First-principles data

Q: What does r2SCAN give for decohesion at a (100) layer of rhodium atoms substituting for copper in Cu in Fm-3m (Rh coverage 3.92 atoms nm⁻² or 1 per 4 primitive 1×1 cells, no net cell charge, cleavage through a 1.79 Å interlayer gap)?
A: The traction (at a rigid opening of 2.2 Å) is 4.88 GPa.

Q: What does r2SCAN give for cleavage through a sheet of interstitial Cu in the (10-10) plane of GaN in P63mc (wurtzite structure, 1.51 Cu per nm² or 1 per 4 primitive cells of the plane, neutral cell, cut between atomic planes 1.84 Å apart, with Ga and N outermost on both sides)?
A: The traction (at a rigid opening of 0.25 Å) is 27.5 GPa, the traction (at a rigid opening of 0.45 Å) is 30.9 GPa, the traction (at a rigid opening of 0.65 Å) is 28.4 GPa, the traction (at a rigid opening of 0.9 Å) is 22.5 GPa, the traction (at a rigid opening of 1.4 Å) is 11.9 GPa and the traction (at a rigid opening of 2.2 Å) is 3.80 GPa.

Q: What does r2SCAN give for cleavage on the (111) plane of TiSi2 in Fddd (C54 structure, axes b < a < c, cut between atomic planes 0.93 Å apart, with Si outermost on both sides) (remark: r2SCAN probably overstates the clean faces' magnetism)?
A: The traction (at a rigid opening of 1.4 Å) is 16.6 GPa, the traction (at a rigid opening of 1.9 Å) is 8.37 GPa, the traction (at a rigid opening of 2.6 Å) is 2.89 GPa and the traction (at a rigid opening of 3.6 Å) is 0.77 GPa.

Task: estimate the r2SCAN result for decohesion at a (100) layer of niobium atoms substituting for titanium in TiN (titanium nitride) in Fm-3m (1 Nb per 4 primitive 2D cells (2.79 nm⁻²), neutral cell, cleavage plane between layers 2.12 Å apart, both faces expose Ti and N).
Answer: traction (at a rigid opening of 2.2 Å) 2.61 GPa

Task: estimate the r2SCAN result for decohesion at a (111) layer of tellurium atoms substituting for iridium in Ir in Fm-3m (Te coverage 3.91 atoms nm⁻² or 1 per 4 primitive 1×1 cells, no net cell charge, cleavage through a 2.22 Å interlayer gap).
Answer: traction (at a rigid opening of 0.25 Å) 26.5 GPa, traction (at a rigid opening of 0.45 Å) 30.3 GPa, traction (at a rigid opening of 0.65 Å) 27.7 GPa, traction (at a rigid opening of 0.9 Å) 21.9 GPa, traction (at a rigid opening of 1.4 Å) 11.2 GPa and traction (at a rigid opening of 2.2 Å) 3.42 GPa